Task: estimate the PBEsol result for ordered Mg₀.₅Zn₀.₅Se in Pm.
Answer: hole effective mass (harmonic mean over directions) 0.366 m0

Task: estimate the r2SCAN result for H substituting for C (4-fold site) in Al8C3N4 in R-3m (1 in 9).
Answer: substitution energy E_sub 1.39 eV

Task: estimate the PBEsol result for Sb₄As₂Se₃ in C2/m.
Answer: average volume per atom 26.6 Å3/atom

Task: estimate the vdW-DF-C09 result for Pd4Pt4In in I4/mmm (remark: doubtful: it includes the strain energy of another functional's geometry).
Answer: E_mix (ref. Pt₈In and Pd₈In, both I4/mmm) -27.03 meV per atom

Task: estimate the PBEsol result for the (010) surface of Sr2CdTeO6 in C2/m (5.7 Å film).
Answer: E_vac − E_CBM 4.54 eV

Task: estimate the HSE06 result for Fe4Si5Ge3 in C2.
Answer: computed bandgap energy 0.86 eV

Task: estimate the HSE06 result for Mn substituting for In in InSnBr3 in R3c (1 in 6).
Answer: computed largest energy gap near the Fermi level 1.545 eV, computed highest occupied to lowest unoccupied eigenvalue gap 0.000 eV, total magnetization of the cell 4 μ_B and highest spin moment of any atom 4.618 μ_B

Task: estimate the r²SCAN+SOC result for PtAgF₆ in R3̄.
Answer: DOS near E_F (about ±0.4 eV) 0.674 states/eV per atom